Calculations on Rb$_{3}$TlU$_{2}$Te$_{6}$ (C2/m, No. 12) with r2SCAN+rVV10 yield a principal EFG component V$_{zz}$ at the Tl site of 8.36 ×10²¹ V/m² and an EFG asymmetry parameter η at the Tl site of 0.31. Calculations on Rb$_{3}$Li$_{2}$F$_{6}$ (Fmmm, No. 69) with r2SCAN meta-GGA yield a principal EFG component V$_{zz}$ at the Li site of -0.03 ×10²¹ V/m². Calculations on Pb$_{3}$S$_{2}$Cl$_{2}$ (C2/m, No. 12) with r2SCAN+rVV10 yield a principal EFG component V$_{zz}$ at the S site of -2.34 ×10²¹ V/m², an EFG asymmetry parameter η at the S site of 0.42, a magnitude of the S quadrupole coupling constant of 3.93 MHz, a position of the highest-frequency peak in the sulfur NQR spectrum of 2.02 MHz, a principal EFG component V$_{zz}$ at the Cl site of -3.52 ×10²¹ V/m² and an EFG asymmetry parameter η at the Cl site of 0.25. Calculations on Ba$_{2}$CeUS$_{6}$ (P2$_{1}$/c, No. 14) with r2SCAN+rVV10 yield a principal EFG component V$_{zz}$ at the Ba site of -4.75 ×10²¹ V/m², an EFG asymmetry parameter η at the Ba site of 0.05, a magnitude of the Ba quadrupole coupling constant of 27.1 MHz and a position of the highest-frequency peak in the barium NQR spectrum of 13.6 MHz. Calculations on ScCo$_{2}$Zn$_{4}$ (I4/mmm, No. 139) with r2SCAN meta-GGA yield a principal EFG component V$_{zz}$ at the Sc site of 1.18 ×10²¹ V/m², an EFG asymmetry parameter η at the Sc site of 0.06, a magnitude of the Sc quadrupole coupling constant of 6.30 MHz, a position of the highest-frequency peak in the scandium NQR spectrum of 1.35 MHz, a principal EFG component V$_{zz}$ at the Zn site of -4.57 ×10²¹ V/m² and an EFG asymmetry parameter η at the Zn site of 0.17. Calculations on Ba$_{3}$Lu$_{2}$Zn$_{5}$O$_{11}$ (F-43m, No. 216) with r2SCAN meta-GGA yield a principal EFG component V$_{zz}$ at the Ba site of -7.68 ×10²¹ V/m², an EFG asymmetry parameter η at the Ba site of 0.59, a magnitude of the Ba quadrupole coupling constant of 43.8 MHz, a position of the highest-frequency peak in the barium NQR spectrum of 23.1 MHz, a principal EFG component V$_{zz}$ at the Lu site of -0.168 ×10²¹ V/m² and an EFG asymmetry parameter η at the Lu site of 0.00. With r2SCAN meta-GGA, we obtain for Ru2Rh (Cmcm) a principal EFG component V$_{zz}$ at the Rh site of 0.68 ×10²¹ V/m² and an EFG asymmetry parameter η at the Rh site of 0.55. With r2SCAN meta-GGA, we obtain for MgNi$_{6}$Si$_{4}$ (P-6m2, No. 187) a principal EFG component V$_{zz}$ at the Mg site of -0.58 ×10²¹ V/m², an EFG asymmetry parameter η at the Mg site of 0.00, a magnitude of the Mg quadrupole coupling constant of 2.78 MHz and a position of the highest-frequency peak in the magnesium NQR spectrum of 0.835 MHz. Calculations on LaIrPdSn$_{2}$ (P4/nmm, No. 129) with r2SCAN meta-GGA yield a principal EFG component V$_{zz}$ at the La site of 1.58 ×10²¹ V/m², an EFG asymmetry parameter η at the La site of 0.00, a magnitude of the La quadrupole coupling constant of 7.88 MHz, a position of the highest-frequency peak in the lanthanum NQR spectrum of 1.69 MHz, a principal EFG component V$_{zz}$ at the Pd site of -2.35 ×10²¹ V/m² and an EFG asymmetry parameter η at the Pd site of 0.00. With r2SCAN meta-GGA, we obtain for Mg$_{2}$In$_{5}$Bi (Pbam, No. 55) a principal EFG component V$_{zz}$ at the Mg site of 0.29 ×10²¹ V/m², an EFG asymmetry parameter η at the Mg site of 0.17, a magnitude of the Mg quadrupole coupling constant of 1.38 MHz, a position of the highest-frequency peak in the magnesium NQR spectrum of 0.411 MHz, a principal EFG component V$_{zz}$ at the Bi site of 37.4 ×10²¹ V/m² and an EFG asymmetry parameter η at the Bi site of 0.40. Calculations on CsMnF4 (P4/n) with r2SCAN+U yield a principal EFG component V$_{zz}$ at the Mn site of -1.99 ×10²¹ V/m², an EFG asymmetry parameter η at the Mn site of 0.87, a magnitude of the Mn quadrupole coupling constant of 15.9 MHz and a position of the highest-frequency peak in the manganese NQR spectrum of 4.30 MHz. With r2SCAN meta-GGA, we obtain for Ag$_{2}$CdSiSe$_{2}$S$_{2}$ (C2, No. 5) a principal EFG component V$_{zz}$ at the Se site of 23.7 ×10²¹ V/m², an EFG asymmetry parameter η at the Se site of 0.52, a principal EFG component V$_{zz}$ at the S site of 10.3 ×10²¹ V/m², an EFG asymmetry parameter η at the S site of 0.57, a magnitude of the S quadrupole coupling constant of 17.2 MHz and a position of the highest-frequency peak in the sulfur NQR spectrum of 9.08 MHz.